{"formula": "hexagonal BN", "case": "C–vacancy complex (CB–VB), at the measured lattice, charge -1, spin 1/2, about Cs symmetry, nucleus: B with 3 N at 1.39 to 1.47 Å, 1.39 Å from the atom with the most spin", "xc": "r2SCAN on HSE06 geometries", "quadrupole coupling eQVzz/h of ¹¹B [MHz]": 3.67, "net spin on the atom (in its Voronoi cell) [electrons]": -0.005}
{"formula": "wurtzite GaN", "sg": "P63mc, #186", "case": "B–Li complex (BGa–LiGa), charge -1, spin 1/2, about C1 symmetry, nucleus: B with 4 N at 1.61 to 1.66 Å, part of the defect, 1.61 Å from the atom with the most spin", "xc": "r2SCAN on HSE06 geometries", "quadrupole coupling eQVzz/h of ¹¹B [MHz]": 0.23, "net spin on the atom (in its Voronoi cell) [electrons]": -0.015}